| crystal | space group | system | method | remark | electron effective mass [electron masses] |
|---|---|---|---|---|---|
| orthorhombic Ca<sub>3</sub>YNP<sub>2</sub> | #71 | -1.5% uniaxial strain along [001] | r2SCAN | - | 0.29 |
| tetragonal Li<sub>2</sub>CaGeSe<sub>4</sub> | #121 | - | mBEEF | doubtful: it relaxed to a cell whose proportions differ from the given one's by over 8% | 0.42 |
| rhombohedral perovskite lanthanum aluminate | - | +3% shear strain between [0001] and [11-20] | PBEsol | - | 0.61 |
| trigonal Li<sub>14</sub>P<sub>2</sub>N<sub>6</sub>O<sub>3</sub> | #147 | +2.4% biaxial strain in the (0001) plane, other dimensions held | PBEsol | - | 0.61 |
| triclinic Bi<sub>2</sub>SbAsS<sub>6</sub>Se<sub>2</sub> | #1 | - | PBEsol | - | 0.85 |
| cubic silane | #217 | -1.6% biaxial strain in the (111) plane | HSE06+D3 | doubtful | 0.89 |
| monoclinic C<sub>8</sub>H<sub>20</sub>Cl<sub>4</sub>Se<sub>2</sub>Sn | #14 | at 0.5 GPa | rVV10 | - | 1.56 |
| orthorhombic LiSb<sub>3</sub>O<sub>4</sub>Br<sub>2</sub> | #38 | +2% biaxial strain in the (100) plane, other dimensions held | r2SCAN | - | 0.54 |
| monoclinic C<sub>6</sub>H<sub>16</sub>I<sub>2</sub>N<sub>2</sub>Pd | #15 | at 2 GPa | r2SCAN | - | 1.05 |
| triclinic H<sub>3</sub>Te<sub>2</sub> | #1 | - | rev-vdW-DF2 | - | 0.45 |
| hexagonal CsSrCO<sub>3</sub>F | #187 | -3% biaxial strain in the (11-20) plane, other dimensions held | GLLB-SC | - | 0.54 |
| tetragonal Al<sub>7</sub>PSb<sub>6</sub> | #119 | - | mBEEF | - | 0.29 |
| monoclinic C<sub>5</sub>Cl<sub>3</sub>MnO<sub>5</sub>Sn | #14 | +1% biaxial strain in the (001) plane | r²SCAN+rVV10 | - | 1.88 |
| SbPbF7 | P-1 | - | HISS | - | 0.99 |
| monoclinic CdZn<sub>3</sub>SSe<sub>3</sub> | #8 | - | LDA | - | 0.09 |
| orthorhombic InGaS<sub>3</sub> | #36 | +0.5% uniaxial strain along [001] | rev-vdW-DF2 | - | 0.19 |
| rhombohedral BeCd<sub>3</sub>TeSe<sub>3</sub> | #160 | - | HSE06 | - | 0.14 |
| Mo4SSe3Te4 | Cm | +1.2% shear strain between [010] and [100] | rev-vdW-DF2 | - | 0.59 |
| delafossite LaCuO2 | R-3m | +0.8% biaxial strain in the (10-10) plane | PBEsol | - | 0.76 |
| Ga5H9 | I4mm | - | r²SCAN+D3(BJ) | - | 0.37 |
| tetragonal K<sub>2</sub>Na<sub>2</sub>PoS | #129 | - | r2SCAN | - | 0.24 |
| rhombohedral Y<sub>3</sub>AlO<sub>6</sub> | #146 | at 6 GPa | r2SCAN | - | 0.69 |
| orthoenstatite-type magnesium metagermanate | - | -2.25% biaxial strain in the (001) plane, other dimensions held | PBEsol | - | 0.37 |
| monoclinic POF | #4 | +1.2% uniaxial strain along [001] | rVV10 | - | 1.52 |
| tetragonal Na<sub>2</sub>ZnSnSe<sub>4</sub> | #121 | at 4 GPa | PBEsol | - | 0.37 |
| cubic SiN<sub>2</sub> | #205 | +2.4% biaxial strain in the (001) plane, other dimensions held | SCAN+rVV10 | - | 0.60 |
| monoclinic strontium orthostannate | #14 | -0.8% uniaxial strain along [010] | PBEsol | - | 0.38 |
| InGaSSe | Pmn21 | -1% biaxial strain in the (001) plane | r2SCAN | - | 0.37 |
| K3Tl3H4F2 | C2 | on the lattice of Cs3K3H4F2 | r²SCAN+D3(BJ)-ATM+SOC | - | 0.62 |
| rhombohedral Tl<sub>2</sub>PbMo<sub>2</sub>O<sub>8</sub> | #166 | - | revTPSS | doubtful | 1.75 |
| K3NbSe2Te2 | Fmm2 | - | PBEsol+D3(BJ) | - | 0.91 |
| Sc5GaN6 | C2/m | - | MS1 | doubtful | 0.33 |